DFT results

At the r²SCAN+D3(BJ) level, GeSbSe3 (R-3) (+0.5% uniaxial strain along [1-100]) shows a lowest optical phonon frequency at Γ (imaginary shown as negative) of 32.79 1/cm.

According to r²SCAN+D3(BJ), ZnHgSe2 (Cmmm) (remark: doubtful: it includes the strain energy of another functional's geometry) has a mixing enthalpy with respect to P42/mnm HgSe and P42/mnm ZnSe of 15.29 meV per atom.